Within PBEsol, cubic NbVMo2 (space group Fm-3m) is found to have a formation energy of -0.10 eV/atom.
Within PBEsol, monoclinic MgCdSeTe (space group Cc) is found to have a formation energy of -0.74 eV/atom.
Within WC, orthorhombic Zr2Ru3NiGe3 (space group Amm2) (remark: doubtful: it includes the strain energy of another functional's geometry) is found to have a formation energy of -0.54 eV/atom.
Experimentally, FeAl3 (C2/m) has a formation enthalpy of -0.291 eV/atom. tetragonal iron trialuminide (space group P42/mnm) was studied in HSE06 (remark: doubtful: it includes the strain energy of another functional's geometry), where its formation energy equals -0.07 eV/atom.
In the lab, LiN3 (C2/m) shows a formation enthalpy of 2.6 kcal/mol (298 K). α-lithium azide was studied in PET-OMat-S (machine-learned potential), where its formation energy equals -0.23 eV/atom.
Within r²SCAN+D3(BJ), a sheet of SrTl2O2 (space group R-3m) (1 layer) is found to have a formation energy of -1.60 eV/atom.
Within r²SCAN, rhombohedral NiGaF6 (space group R-3) is found to have a formation energy of -2.38 eV/atom.
Within PET-MAD-S 1.6 (machine-learned potential), orthorhombic IrGe4 (space group Ccce) (remark: doubtful: it relaxed to a cell whose proportions differ from the given one's by over 8%) is found to have a formation energy of -0.07 eV/atom.